{"compound": "Ca2RhPd3As4", "space_group": "P-4m2", "method": "r²SCAN", "V_zz(Ca) [×10²¹ V/m²]": 0.40, "Ca-site field-gradient asymmetry parameter": 0.69, "abs(C_Q) for Ca [MHz]": 0.394, "position of the highest-frequency peak in the calcium NQR spectrum [MHz]": 0.080, "V_zz(Rh) [×10²¹ V/m²]": -2.07, "Rh-site field-gradient asymmetry parameter": 0.00}
{"compound": "SrLa2BeO5", "space_group": "Pna21", "method": "r²SCAN", "V_zz(Sr) [×10²¹ V/m²]": 4.23, "Sr-site field-gradient asymmetry parameter": 0.74, "abs(C_Q) for Sr [MHz]": 31.2, "position of the highest-frequency peak in the strontium NQR spectrum [MHz]": 4.96, "V_zz(Be) [×10²¹ V/m²]": -0.16, "Be-site field-gradient asymmetry parameter": 0.79}
{"compound": "NbCuGeSi", "space_group": "P4/nmm", "method": "r²SCAN", "V_zz(Si) [×10²¹ V/m²]": -3.74, "Si-site field-gradient asymmetry parameter": 0.00}
{"compound": "Ca2Ir2Ge", "space_group": "C2/c", "method": "r²SCAN", "V_zz(Ca) [×10²¹ V/m²]": 4.59, "Ca-site field-gradient asymmetry parameter": 0.73, "abs(C_Q) for Ca [MHz]": 4.53, "position of the highest-frequency peak in the calcium NQR spectrum [MHz]": 0.915, "V_zz(Ge) [×10²¹ V/m²]": -11.9, "Ge-site field-gradient asymmetry parameter": 0.39}
{"compound": "SrY2PdO5", "space_group": "P4/mbm", "method": "r²SCAN", "V_zz(Sr) [×10²¹ V/m²]": -3.13, "Sr-site field-gradient asymmetry parameter": 0.00, "abs(C_Q) for Sr [MHz]": 23.1, "position of the highest-frequency peak in the strontium NQR spectrum [MHz]": 3.85, "V_zz(Y) [×10²¹ V/m²]": 4.34, "Y-site field-gradient asymmetry parameter": 0.37}
{"compound": "YMg4Pt5", "space_group": "P4/mmm", "method": "r²SCAN", "V_zz(Y) [×10²¹ V/m²]": 1.34, "Y-site field-gradient asymmetry parameter": 0.00}
{"compound": "MgSc2HfS6", "space_group": "R3", "method": "r²SCAN", "V_zz(Mg) [×10²¹ V/m²]": 0.177, "Mg-site field-gradient asymmetry parameter": 0.00, "abs(C_Q) for Mg [MHz]": 0.850, "position of the highest-frequency peak in the magnesium NQR spectrum [MHz]": 0.255, "V_zz(Hf) [×10²¹ V/m²]": -1.72, "Hf-site field-gradient asymmetry parameter": 0.00}
{"compound": "La3Cu4Sn4", "space_group": "Immm", "method": "r²SCAN", "V_zz(Cu) [×10²¹ V/m²]": -1.66, "Cu-site field-gradient asymmetry parameter": 0.72, "abs(C_Q) for Cu [MHz]": 8.85, "position of the highest-frequency peak in the copper NQR spectrum [MHz]": 4.80}
{"compound": "Li2PtTeO6", "space_group": "Pnn2", "method": "r²SCAN", "V_zz(Te) [×10²¹ V/m²]": 4.42, "Te-site field-gradient asymmetry parameter": 0.40}
{"compound": "Ca2Ag2Si", "space_group": "C2/c", "method": "r²SCAN", "V_zz(Si) [×10²¹ V/m²]": -0.81, "Si-site field-gradient asymmetry parameter": 0.09}
{"compound": "Nb5Zn", "space_group": "P4/mmm", "method": "r²SCAN", "V_zz(Zn) [×10²¹ V/m²]": -1.16, "Zn-site field-gradient asymmetry parameter": 0.00, "abs(C_Q) for Zn [MHz]": 3.42, "position of the highest-frequency peak in the zinc NQR spectrum [MHz]": 1.03}
{"compound": "CuSe2Br", "space_group": "P21/c", "method": "r2SCAN+rVV10", "V_zz(Cu) [×10²¹ V/m²]": 3.46, "Cu-site field-gradient asymmetry parameter": 0.23, "abs(C_Q) for Cu [MHz]": 18.4, "position of the highest-frequency peak in the copper NQR spectrum [MHz]": 9.27, "V_zz(Br) [×10²¹ V/m²]": -14.1, "Br-site field-gradient asymmetry parameter": 0.79}
{"compound": "C9H19ClN2O2S2Si", "space_group": "Pc", "method": "r2SCAN+rVV10", "V_zz(Si) [×10²¹ V/m²]": 5.93, "Si-site field-gradient asymmetry parameter": 0.99, "V_zz(Cl) [×10²¹ V/m²]": 1.50, "Cl-site field-gradient asymmetry parameter": 0.99, "abs(C_Q) for Cl [MHz]": 2.96, "position of the highest-frequency peak in the chlorine NQR spectrum [MHz]": 1.71}
{"compound": "NaLaNiWO6", "space_group": "P21/m", "method": "r2SCAN+U", "V_zz(Na) [×10²¹ V/m²]": -0.57, "Na-site field-gradient asymmetry parameter": 0.18, "abs(C_Q) for Na [MHz]": 1.44, "position of the highest-frequency peak in the sodium NQR spectrum [MHz]": 0.724, "V_zz(La) [×10²¹ V/m²]": -12.0, "La-site field-gradient asymmetry parameter": 0.69}
{"compound": "MoNiRh", "space_group": "Imm2", "method": "r²SCAN", "V_zz(Mo) [×10²¹ V/m²]": -1.67, "Mo-site field-gradient asymmetry parameter": 0.83, "abs(C_Q) for Mo [MHz]": 0.889, "position of the highest-frequency peak in the molybdenum NQR spectrum [MHz]": 0.242, "V_zz(Ni) [×10²¹ V/m²]": 0.92, "Ni-site field-gradient asymmetry parameter": 0.27}
{"compound": "Ta2RhPd", "space_group": "I4/mmm", "method": "r²SCAN", "V_zz(Ta) [×10²¹ V/m²]": 0.38, "Ta-site field-gradient asymmetry parameter": 0.00, "abs(C_Q) for Ta [MHz]": 29.2, "position of the highest-frequency peak in the tantalum NQR spectrum [MHz]": 6.27, "V_zz(Rh) [×10²¹ V/m²]": -2.19, "Rh-site field-gradient asymmetry parameter": 0.00}
{"compound": "C14H12MnNO3", "space_group": "P-1", "method": "r2SCAN+rVV10", "V_zz(N) [×10²¹ V/m²]": -10.4, "N-site field-gradient asymmetry parameter": 0.04, "abs(C_Q) for N [MHz]": 5.13, "position of the highest-frequency peak in the nitrogen NQR spectrum [MHz]": 3.90, "V_zz(Mn) [×10²¹ V/m²]": 7.09, "Mn-site field-gradient asymmetry parameter": 0.40}
{"compound": "W2RhIr", "space_group": "Pmm2", "method": "r²SCAN", "V_zz(Rh) [×10²¹ V/m²]": 4.05, "Rh-site field-gradient asymmetry parameter": 0.71}
{"compound": "Pd2BiSb", "space_group": "Pbcm", "method": "r²SCAN", "V_zz(Bi) [×10²¹ V/m²]": 7.97, "Bi-site field-gradient asymmetry parameter": 0.88, "abs(C_Q) for Bi [MHz]": 81.3, "position of the highest-frequency peak in the bismuth NQR spectrum [MHz]": 12.7, "V_zz(Sb) [×10²¹ V/m²]": 3.80, "Sb-site field-gradient asymmetry parameter": 0.73}
{"compound": "Ca4Ag3F12", "space_group": "Im-3", "method": "r²SCAN", "V_zz(F) [×10²¹ V/m²]": 4.63, "F-site field-gradient asymmetry parameter": 0.48}
{"compound": "Y2ZnSe", "space_group": "Cmcm", "method": "r²SCAN", "V_zz(Zn) [×10²¹ V/m²]": -3.56, "Zn-site field-gradient asymmetry parameter": 0.60, "abs(C_Q) for Zn [MHz]": 10.5, "position of the highest-frequency peak in the zinc NQR spectrum [MHz]": 2.97, "V_zz(Se) [×10²¹ V/m²]": -3.44, "Se-site field-gradient asymmetry parameter": 0.49}
{"compound": "LaY2ScBi4", "space_group": "P2/m", "method": "r2SCAN+rVV10", "V_zz(La) [×10²¹ V/m²]": 0.75, "La-site field-gradient asymmetry parameter": 0.76, "abs(C_Q) for La [MHz]": 3.74, "position of the highest-frequency peak in the lanthanum NQR spectrum [MHz]": 0.751, "V_zz(Sc) [×10²¹ V/m²]": -0.22, "Sc-site field-gradient asymmetry parameter": 0.38}
{"compound": "NiS6F2", "space_group": "C2/m", "method": "r2SCAN+rVV10", "V_zz(Ni) [×10²¹ V/m²]": -3.50, "Ni-site field-gradient asymmetry parameter": 0.10, "abs(C_Q) for Ni [MHz]": 13.7, "position of the highest-frequency peak in the nickel NQR spectrum [MHz]": 6.87, "V_zz(F) [×10²¹ V/m²]": 9.93, "F-site field-gradient asymmetry parameter": 0.39}
{"compound": "KNaZnP2O7", "space_group": "P21/c", "method": "r²SCAN", "V_zz(K) [×10²¹ V/m²]": -1.82, "K-site field-gradient asymmetry parameter": 0.93, "abs(C_Q) for K [MHz]": 2.65, "position of the highest-frequency peak in the potassium NQR spectrum [MHz]": 1.51, "V_zz(Na) [×10²¹ V/m²]": 0.85, "Na-site field-gradient asymmetry parameter": 0.97}